spin-polarized r2SCAN+rVV10 on geometries relaxed without spin gives a polar Pca2_1 ZrO₂(001) slab between the Ti faces of two TiN(111) electrodes shorted together (8 cation planes thick, rock-salt TiN strained to fit the film, abrupt single-domain model, polarization counted from cubic fluorite, with 1/2 H added for each outermost cation at its top interface, at the bottom electrode) (remark: the same calculation in r2SCAN+rVV10 missed its lab check; a band edge is near the Fermi level in r2SCAN+rVV10, so carriers may spill into the film; electrons in the film probably pin an interface's barrier; includes any change in the interface's bonding) an n-type SBH difference between polarization states (away from minus toward the electrode) of 0.61 eV.
r2SCAN on r2SCAN+rVV10 geometries predicts that one triplet O2 molecule in HfAl₂O₅ in the amorphous state (at one cell's bottleneck, in a ring of 6 Al, 1 Hf and 7 O atoms, centred 1.85 Å from the nearest atom of the undisturbed glass, closest contact O to O 2.13 Å) (remark: not checked against measurements; a learned potential made the glass; bonds of the glass change; the search can miss sites where the gas takes an electron or reacts; for the intact gas, which may also react with the glass; the gas is partly an ion, which semilocal DFT favours; some of the gas's spin passes to the glass; one of the path's saddles is unconfirmed, so the barrier may be too low; a lower path may be missing) has a percolation barrier for permeation through the glass, measured from the free gas of 5.00 eV and a diffusion barrier (highest point on the lowest-barrier path through the glass, relative to the lowest-energy site) of 3.12 eV.
r2SCAN+rVV10 gives O₂ on α-Al₂O₃(0001) chlorinated to 5.1 terminal Cl per nm², with 5.1 bridging OH per nm² (adsorbed without dissociation, 0.73/nm²) an adsorbate charge state from Bader charge analysis (net charge, electron gain negative) of -0.01 e, a vacuum level shift ΔE_vac due to adsorption of 0.00 eV and an absolute net spin population of the adsorbate from Hirshfeld analysis of 2.00 μB.
r2SCAN+rVV10//rev-vdW-DF2 gives CH₃CHOH on CO-precovered Mo(110) (10.7 CO/nm²) (1.12 nm² of surface per periodic cell) (remark: the same calculation in rev-vdW-DF2 missed its lab check on clean surfaces; includes a transfer of charge that depends on the cell, and is probably overstated; it binds differently on the clean surface) a shift in adsorption energy vs. the clean surface (positive if weaker) of 0.83 eV.